Simulation summary

According to r2SCAN+rVV10, Hf(NEt2)4 adsorbed on amorphous SiO2 with 4.1 F per nm² (coverage 0.69 per nm², intact) (remark: one small patch, and a learned potential made the glass; the surface is metastable, as it has a lower form) has a surface deformation energy of 2.76 eV, an adsorbate contribution to the deformation energy of 1.15 eV, an interaction energy between the distorted adsorbate and distorted surface of -5.19 eV and a nonlocal dispersion contribution to the adsorption energy of -0.92 eV.